Formula & Symmetry & Case & observed & Theory & Remark & Result \\
\hline
rhombohedral MgCoO₂ & R3̄m, No. 166 & - & - & PET-OMat-S (machine-learned potential) & - & Hill-averaged shear modulus GH 102.3 GPa; polycrystalline Young's modulus (Hill) 248.3 GPa; c11 289.4 GPa; c12 78.02 GPa; c13 66.37 GPa; c33 300.8 GPa \\
orthorhombic Ti₄TaCN₄ & Imm2, No. 44 & - & - & SevenNet-0 (machine-learned potential) & - & Hill-averaged shear modulus GH 137.9 GPa; polycrystalline Young's modulus (Hill) 356.1 GPa \\
monoclinic GaAl₅P₃Sb₃ & Cm, No. 8 & - & - & PET-OMat-S (machine-learned potential) & - & Hill-averaged shear modulus GH 31.38 GPa; polycrystalline Young's modulus (Hill) 79.78 GPa; Poisson's ratio from the Hill-averaged bulk and shear moduli 0.271; Vickers hardness predicted by an empirical model 4.739 GPa; longitudinal sound velocity vl (polycrystalline) 5.255 km/s; polycrystalline transverse sound velocity 2.945 km/s \\
Cd3S2Se & Imm2 & - & - & revPBE+D3 & - & Hill-averaged shear modulus GH 12.07 GPa; polycrystalline Young's modulus (Hill) 33.73 GPa; Poisson's ratio from the Hill-averaged bulk and shear moduli 0.397; longitudinal sound velocity vl (polycrystalline) 3.739 km/s; polycrystalline transverse sound velocity 1.546 km/s \\
rhombohedral SnLa₂TiO₆ & R3̄, No. 148 & - & - & MACE-MPA-0 (machine-learned potential) & - & Hill-averaged shear modulus GH 23.91 GPa; polycrystalline Young's modulus (Hill) 66.31 GPa; c11 207.3 GPa; c12 128.7 GPa; c13 47.45 GPa; c33 107.7 GPa \\
rhombohedral CoPd₃Si₈ & R3̄m, No. 166 & - & - & PET-OMat-S (machine-learned potential) & doubtful: it relaxed to a cell whose proportions differ from the given one's by over 8% & Hill-averaged shear modulus GH 38.93 GPa; polycrystalline Young's modulus (Hill) 106.3 GPa; c11 192.0 GPa; c12 105.0 GPa; c13 102.2 GPa; c33 183.8 GPa \\
Ga2AlN3 & I-4m2 & - & - & PET-MAD-S 1.6 (machine-learned potential) & - & Hill-averaged shear modulus GH 117.7 GPa; polycrystalline Young's modulus (Hill) 294.1 GPa; c11 389.7 GPa; c12 46.76 GPa; c13 150.9 GPa; c33 285.1 GPa \\
tetragonal Be₃ZnO₄ & I4̄2m, No. 121 & - & - & PBE & - & Hill-averaged shear modulus GH 106.6 GPa; polycrystalline Young's modulus (Hill) 268.1 GPa; c11 287.3 GPa; c12 136.8 GPa; c13 140.2 GPa \\
orthorhombic HfVN₂ & Imm2, No. 44 & - & - & PET-OMat-S (machine-learned potential) & - & Hill-averaged shear modulus GH 179.0 GPa; polycrystalline Young's modulus (Hill) 438.6 GPa; Poisson's ratio from the Hill-averaged bulk and shear moduli 0.225; longitudinal sound velocity vl (polycrystalline) 6.987 km/s; polycrystalline transverse sound velocity 4.161 km/s; elastic Debye temperature θD 629.5 K \\
rhombohedral La₅ScO₉ & R3, No. 146 & - & - & SevenNet-l3i5+D3(BJ) (machine-learned potential) & - & Hill-averaged shear modulus GH 29.09 GPa; polycrystalline Young's modulus (Hill) 78.57 GPa; c11 167.6 GPa; c12 99.79 GPa; c13 53.28 GPa; c33 96.48 GPa \\
orthorhombic ordered In₀.₄Ga₀.₄Al₀.₂N & C222₁, No. 20 & - & - & PET-OMAD-S (machine-learned potential) & - & Hill-averaged shear modulus GH 74.53 GPa; polycrystalline Young's modulus (Hill) 193.7 GPa; maximum zone-centre vibrational frequency of the computational cell 699.1 cm⁻¹; energy relative to the Imm2 ordering -1.175 meV/atom; Poisson's ratio from the Hill-averaged bulk and shear moduli 0.299; Vickers hardness predicted by an empirical model 11.26 GPa \\
cubic magnesium oxide (MgO) & Fm3̄m, No. 225 & - & shear modulus = 129 GPa (treated as isotropic solid), Young's modulus = 320 GPa (cubic), C11 = 297.1 GPa (rock salt, single crystal, 293 K), C12 = 93 GPa (periclase, single crystal, 298 K, adiabatic), C44 = 156.13 GPa (single crystal, 298 K) & PET-OMAD-S (machine-learned potential) & - & Hill-averaged shear modulus GH 126.8 GPa; polycrystalline Young's modulus (Hill) 302.3 GPa; c11 296.0 GPa; c12 97.24 GPa; c44 149.3 GPa \\
cubic ordered Sn₀.₅Ge₀.₅ & F4̄3m, No. 216 & - & - & RPBE & - & Hill-averaged shear modulus GH 28.49 GPa; polycrystalline Young's modulus (Hill) 69.76 GPa; c11 70.29 GPa; c12 28.17 GPa; c44 34.87 GPa \\
rhombohedral Sc₆InN₇ & R3̄m, No. 166 & - & - & PET-OMat-S (machine-learned potential) & - & Hill-averaged shear modulus GH 131.3 GPa; polycrystalline Young's modulus (Hill) 320.5 GPa; c11 386.8 GPa; c12 100.7 GPa; c13 90.49 GPa; c33 385.4 GPa \\
hexagonal ordered AlSe₀.₅S₀.₅ & P6̄m2, No. 187 & constrained to the Ga₂SeS lattice & - & PBE+D3(BJ) & - & Hill-averaged shear modulus GH 21.42 GPa; polycrystalline Young's modulus (Hill) 53.45 GPa; c11 96.33 GPa; c12 25.31 GPa; c13 13.01 GPa \\
cubic cadmium telluride & - & - & shear modulus = 13.9 GPa (polycrystal), Young's modulus = 37 GPa (zincblende), C11 = 53.8 GPa (293 K), C12 = 36.8 GPa (cubic, single crystal), C44 = 20.4 GPa (cubic), Poisson's ratio = 0.4 & PET-OMAD-S (machine-learned potential) & - & Hill-averaged shear modulus GH 13.68 GPa; polycrystalline Young's modulus (Hill) 36.92 GPa; c11 51.68 GPa; c12 35.45 GPa; c44 19.40 GPa; Poisson's ratio from the Hill-averaged bulk and shear moduli 0.349 \\
CuH & P63mc & - & - & PBE & - & Hill-averaged shear modulus GH 34.69 GPa; polycrystalline Young's modulus (Hill) 94.45 GPa; c11 152.7 GPa; c12 87.25 GPa; c13 93.16 GPa \\
GeTi3O8 & C2/m & - & - & rigid-ion Morse (force field) & - & Hill-averaged shear modulus GH 138.7 GPa; polycrystalline Young's modulus (Hill) 348.8 GPa; Poisson's ratio from the Hill-averaged bulk and shear moduli 0.257; longitudinal sound velocity vl (polycrystalline) 9.528 km/s; polycrystalline transverse sound velocity 5.448 km/s; elastic Debye temperature θD 831.2 K \\
MgCdMnO3 & P3m1 & - & - & MACE-MPA-0 (machine-learned potential) & - & Hill-averaged shear modulus GH 20.04 GPa; polycrystalline Young's modulus (Hill) 55.71 GPa; c11 116.4 GPa; c12 69.35 GPa; c13 72.51 GPa; c33 98.80 GPa \\
KLi2BN2 & I4/mmm & - & - & LDA & - & Hill-averaged shear modulus GH 31.91 GPa; polycrystalline Young's modulus (Hill) 82.59 GPa; c11 112.4 GPa; c12 51.74 GPa; c13 41.19 GPa \\
zinc-blende aluminum phosphide & - & - & - & SevenNet-0 (machine-learned potential) & - & Hill-averaged shear modulus GH 30.68 GPa; polycrystalline Young's modulus (Hill) 82.26 GPa; c11 114.2 GPa; c12 71.95 GPa; c44 39.36 GPa; Poisson's ratio from the Hill-averaged bulk and shear moduli 0.341 \\
monoclinic Co₁₀Pd₅Ni & Pm, No. 6 & - & - & SevenNet-0 (machine-learned potential) & - & Hill-averaged shear modulus GH 40.71 GPa; polycrystalline Young's modulus (Hill) 113.0 GPa \\
cubic calcium hexaboride (CaB₆) & Pm3̄m, No. 221 & - & Young's modulus = 451 GPa (298 K) & LDA & - & Hill-averaged shear modulus GH 87.22 GPa; polycrystalline Young's modulus (Hill) 220.5 GPa; c11 454.6 GPa; c12 6.10 GPa; c44 40.60 GPa; Poisson's ratio from the Hill-averaged bulk and shear moduli 0.264 \\
monoclinic PbSnSTe & Cm, No. 8 & - & - & MACE-MPA-0 (machine-learned potential) & - & Hill-averaged shear modulus GH 13.44 GPa; polycrystalline Young's modulus (Hill) 35.18 GPa; maximum zone-centre vibrational frequency of the computational cell 166.7 cm⁻¹; energy relative to the R3m ordering 1.351 meV/atom \\
orthorhombic WGeSi & Pmc2₁, No. 26 & - & - & PET-OMAD-S (machine-learned potential) & - & Hill-averaged shear modulus GH 129.4 GPa; polycrystalline Young's modulus (Hill) 317.9 GPa \\
rhombohedral Nb₃N₂ & R3̄m, No. 166 & - & - & PET-MAD-S 1.6 (machine-learned potential) & - & Hill-averaged shear modulus GH 64.01 GPa; polycrystalline Young's modulus (Hill) 175.8 GPa; c11 332.3 GPa; c12 139.1 GPa; c13 205.6 GPa; c33 329.6 GPa \\
rhombohedral GeSb₂O₆ & R3, No. 146 & constrained to the SnSb₂O₆ lattice & - & SevenNet-l3i5 (machine-learned potential) & - & Hill-averaged shear modulus GH 26.66 GPa; polycrystalline Young's modulus (Hill) 62.87 GPa; c11 63.28 GPa; c12 30.90 GPa; c13 -11.42 GPa; c33 157.2 GPa \\
cubic titanium orthosilicate (TiSiO₄) & F4̄3m, No. 216 & constrained to the ZrSiO₄ lattice & - & MACE-MPA-0 (machine-learned potential) & - & Hill-averaged shear modulus GH 29.40 GPa; polycrystalline Young's modulus (Hill) 74.97 GPa; c11 84.06 GPa; c12 41.27 GPa; c44 36.37 GPa; Poisson's ratio from the Hill-averaged bulk and shear moduli 0.275 \\
tetragonal zirconium germanate (ZrGeO₄) & I4̄m2, No. 119 & - & - & LDA & - & Hill-averaged shear modulus GH 56.09 GPa; polycrystalline Young's modulus (Hill) 153.4 GPa; c11 332.5 GPa; c12 106.0 GPa; c13 145.3 GPa \\
diamond cubic silicon & Fd3̄m, No. 227 & - & shear modulus = 65 GPa (single crystal, approximate), Young's modulus = 165 GPa (bulk), C11 = 165.77 GPa (diamond, 298 K, p-type, 410 ohm cm, ultrasound), C12 = 63.9 GPa (diamond, 300 K), C44 = 79.6 GPa (diamond, single crystal, pure) & PBEsol & - & Hill-averaged shear modulus GH 61.62 GPa; polycrystalline Young's modulus (Hill) 151.6 GPa; c11 156.4 GPa; c12 62.37 GPa; c44 73.84 GPa \\
rhombohedral ordered AlP₀.₈As₀.₂ & R3m, No. 160 & - & - & GFN1-xTB (tight binding) & - & Hill-averaged shear modulus GH 35.92 GPa; polycrystalline Young's modulus (Hill) 91.82 GPa; c11 124.7 GPa; c12 45.17 GPa; c13 36.97 GPa; c33 133.3 GPa \\
tetragonal IrNi₂Si₆ & I4/mmm, No. 139 & - & - & SevenNet-l3i5 (machine-learned potential) & - & Hill-averaged shear modulus GH 24.56 GPa; polycrystalline Young's modulus (Hill) 70.23 GPa; c11 200.0 GPa; c12 127.2 GPa; c13 163.1 GPa; c33 210.9 GPa \\